DFT results

With r²SCAN, we obtain for TiNb4Mo (space group F-43m, #216) (on the lattice of TiV4Mo) a Poisson's ratio (Hill average) of 0.406, a longitudinal speed of sound in a polycrystal of 6.976 km/s, a transverse speed of sound in a polycrystal of 2.771 km/s and an elastic Debye temperature of 384.6 K.
Calculations on RuI3 (space group P6_3/mcm, #193) with rev-vdW-DF2 yield a density of states within about 0.2 eV of the Fermi level of 0.961 states/eV per atom.
Calculations on HfFeIr2 (space group P4/mmm, #123) with PBEsol yield an elastic constant C12 of 158.5 GPa, an elastic constant C13 of 212.5 GPa, an elastic constant C33 of 382.6 GPa, an elastic constant C44 of 153.2 GPa, a largest spin moment on one atom of 1.933 μB and a Poisson's ratio (Hill average) of 0.289.
Calculations on SrSbO3 (space group C2/m, #12) with revM06 yield an onset of strong absorption (10 per μm) of 4.581 eV, a reflectance at 589 nm of 12.57 %, a refractive index at 589 nm of 2.099, an extinction coefficient at 589 nm of 0.000, a refractive index at 193 nm of 2.253 and an extinction coefficient at 193 nm of 0.294.